First-principles data

monoclinic HfO2 [P21/c], interstitial Ir, charge +2, spin 1/2, about Ci symmetry by r2SCAN on HSE06 geometries => net unpaired spin on all hafnium atoms combined 0.00 electrons, net unpaired spin on all iridium atoms combined 0.75 electrons, net unpaired spin on all oxygen atoms combined 0.25 electrons